Computed values

With DFT (PBE), we obtain for TiCuAl4 [Amm2] an electronic density of states near the Fermi level (within about 0.2 eV) of 0.335 states/eV per atom.
With DFT (PBE), we obtain for W2GeSi3 [Amm2] an electronic density of states near the Fermi level (within about 0.2 eV) of 0.131 states/eV per atom.
With DFT (PBE), we obtain for AuTe2I [Pmma] (+3% shear strain between [010] and [100]) (remark: doubtful) an electronic density of states near the Fermi level (within about 0.2 eV) of 0.148 states/eV per atom.
Calculations on Au2TiMoO6 [P4/mmm] (on the lattice of Ag2TiMoO6) with DFT (r2SCAN) (remark: doubtful) yield an electronic density of states near the Fermi level (within about 0.2 eV) of 0.197 states/eV per atom.
Calculations on TaNbAsP [Imm2] ((010)-plane biaxial strain: -3.6%) with optB86b-vdW yield an electronic density of states near the Fermi level (within about 0.2 eV) of 0.159 states/eV per atom, a ⟨vF⟩ of 3.801 10⁵ m/s, a strain-induced change in total energy of 38.55 meV per atom and an avg. in-plane stress (+ = tension) of -10.52 GPa.
With DFT (PBE), we obtain for Fe4Co3Pt [P4/mmm] ((100)-plane biaxial strain: -2%) an electronic density of states near the Fermi level (within about 0.2 eV) of 0.960 states/eV per atom, a spin polarization near EF of -69.79 %, a maximum atom-resolved spin moment of 2.818 μ_B, a strain-induced change in total energy of 2.811 meV per atom and an avg. in-plane stress (+ = tension) of -1.583 GPa.
Calculations on Co2NiSi3 [P-3m1] (on the lattice of Co2NiAl3) with DFT (PBE) yield an electronic density of states near the Fermi level (within about 0.2 eV) of 0.558 states/eV per atom.
Calculations on L12 Pt3Al ((001)-plane biaxial strain: +0.8%) with AM05 yield an electronic density of states near the Fermi level (within about 0.2 eV) of 0.695 states/eV per atom and a ⟨vF⟩ of 3.802 10⁵ m/s.
Calculations on K2BiNbO6 [P4/mmm] (at 10 GPa) with DFT (PBEsol) (remark: doubtful) yield an electronic density of states near the Fermi level (within about 0.2 eV) of 0.069 states/eV per atom.
Calculations on Ga3AlN2As2 [Cmm2] ((001)-plane biaxial strain: +1%) with DFT (PBEsol) yield an electronic density of states near the Fermi level (within about 0.2 eV) of 0.118 states/eV per atom, a strain-induced change in total energy of 1.177 meV per atom and an avg. in-plane stress (+ = tension) of 1.334 GPa.
With DFT (PBEsol), we obtain for MoWCo6 [P-6m2] an electronic density of states near the Fermi level (within about 0.2 eV) of 0.751 states/eV per atom, a spin polarization near EF of -8.93 % and a maximum atom-resolved spin moment of 0.329 μ_B.
With DFT (PBEsol), we obtain for molybdenum mononitride [P6_3/mmc] ((10-10)-plane biaxial strain: +1.6%) an electronic density of states near the Fermi level (within about 0.2 eV) of 0.420 states/eV per atom.